DFT results

- C_O with an additional H near the a-SiO2/a-InGaZnO4 interface, model 2, 1.9 Å from interface 1 on the amorphous InGaZnO4 side: HISS (remark: one site in one model; one charge is only metastable; the glass itself may hold the carrier; the passivant doesn't stay bonded at the defect; includes a wider rearrangement of the stack; an unsure charge correction; its depth differs with its charge; the same calculation in HSE06 missed its lab check) trap energy E_T − E_V for the +7/+5 transition, with respect to the a-InGaZnO4 valence band 3.76 eV